First-principles data

[rVV10] tetragonal Zr2SiAsTe2 [P-4m2], +2.25% biaxial strain in the (001) plane: volume = 24.5 Å³ per atom
[HSE06 hybrid DFT] monoclinic Cu2CdSiSTe2Se [Cm]: computed band gap = 1.26 eV
[DFT (PBEsol)] trigonal Ca3Ag2Zn2P4 [P-3m1]: incompressibility = 71 GPa
[r2SCAN meta-GGA] orthorhombic RbHS (rubidium hydrogen sulfide) [Cmcm], at 4.5 GPa: lowest zone-center optical phonon frequency (negative if imaginary) = 52.50 cm^-1, average high-frequency dielectric constant = 3.199, n_∞ (orientational average) = 1.789